| formula | symmetry | method | remark | bulk modulus [GPa] | experiment |
|---|---|---|---|---|---|
| Co2Cu4AgTi | Pmm2 | EAM (force field) | - | 121 | - |
| CrCl2 | Cmc21 | r2SCAN+D3(BJ) | not the ground state | 22 | - |
| MoSe2 | C2/m | DFT (LDA) | - | 56 | MoSe2 (P63/mmc): bulk modulus 45.7 GPa |
| Ru2PtNiAl4 | P4mm | DFT-PBEsol | - | 201 | - |
| L12 ScIr3 | Pm-3m | DFT-r2SCAN | - | 264 | - |
| Cd3Mg3SSe5 | P3m1 | DFT-PBEsol | - | 51 | - |
| Zr4V4SiGe3 | Pm | PET-OMAD-S (machine-learned potential) | - | 146 | - |
| FePt3Ni8 | P2/m | EAM (force field) | - | 205 | - |